DFT results

[HSE06@PBE] InGaN2 (space group P3m1), (11-20) surface, 10.1 Å film: valence band maximum below the vacuum level = 6.1 eV
[WC] beta-Ga2O3 (space group C2/m), (100) surface, 12.1 Å film: valence band maximum below the vacuum level = 7.2 eV
[HSE06@PBE] Zr2SnSiO8 (space group I-4m2), (100) surface, 6.8 Å film: valence band maximum below the vacuum level = 8.5 eV
[PBEsol] Ga2Li2Se3S (space group Cm), (010)-oriented surface, film 9.8 angstroms in thickness: valence band maximum below the vacuum level = 5.5 eV